Simulation summary

At the r2SCAN+rVV10 on rescaled rev-vdW-DF2 geometries level, subsurface interstitial H under the Ir(111) surface (the most weakly bound atom of an adsorbed layer of 10.3 H atoms/nm² (6 per cell), with the others left on the surface, most stable site 2.15 to 4.3 Å deep) (remark: the same calculation in rev-vdW-DF2 missed its lab check on pure metals) shows an energy relative to H on the surface of 1.49 eV.
At the r2SCAN+rVV10 on rescaled rev-vdW-DF2 geometries level, subsurface hydrogen occupying an interstitial position in Si-terminated IrSi(011) (axes b < a < c, the most weakly bound atom of an adsorbed layer of 10.2 H atoms/nm² (8 per cell), with the others left on the surface, most stable site up to 2.15 Å deep) (remark: the same calculation in rev-vdW-DF2 missed its lab check on pure metals) shows an energy relative to H on the surface of 1.48 eV.
According to RPBE on rescaled rev-vdW-DF2 geometries, subsurface interstitial H under the Ru(0001) surface (the most weakly bound atom of an adsorbed layer of 15.7 H atoms/nm² (9 per cell), with the others left on the surface, most stable site 2.15 to 4.3 Å deep) (remark: the same calculation in rev-vdW-DF2 missed its lab check on pure metals) has an energy relative to H on the surface of 0.80 eV.
At the r2SCAN+rVV10 on rescaled rev-vdW-DF2 geometries level, subsurface interstitial H under the stepped Mo(321) surface (the most weakly bound atom of an adsorbed layer of 14.4 H atoms/nm² (8 per cell), with the others left on the surface, most stable site 2.15 to 4.3 Å deep) (remark: the same calculation in rev-vdW-DF2 missed its lab check on pure metals) shows an energy relative to H on the surface of 1.09 eV.
At the rev-vdW-DF2 level, H absorbed interstitially just beneath the NiSi(111) surface with Ni/Si termination (axes b < a < c, the most weakly bound atom of an adsorbed layer of 10.4 H atoms/nm² (8 per cell), with the others left on the surface, most stable site 2.15 to 4.3 Å deep) (remark: this method missed its lab check on pure metals; reference state: metastable, as a structure with two adatoms bonded lies lower) shows an energy relative to H on the surface of 0.91 eV.